| Compound | Space group | Case | Method | Remark | Result |
|---|---|---|---|---|---|
| wurtzite AlN | P63mc | Sn on Al's site, charge 0, spin 1/2, about Cs symmetry, nucleus: Al with 4 N at 1.88 to 1.89 Å, 3.06 Å from the atom with the most spin, mean of 2 alike | DD-PBE0 on HSE06 geometries | this charge is never the stable one | quadrupole coupling eQVzz/h of ²⁷Al -2.11 MHz; net spin on the atom (in its Voronoi cell) 0.002 electrons |
| θ-Al2O3 | - | Hf_Al, charge 0, spin 1/2, on the Al site with 6 O at a mean 1.93 Å, about Cs symmetry, nucleus: Al with 4 O at 1.76 to 1.79 Å, 3.0 Å from the atom with the most spin, mean of 2 alike | DD-PBE0 on HSE06 geometries | the sign means little, as η is near 1 | quadrupole coupling eQVzz/h of ²⁷Al -5.08 MHz |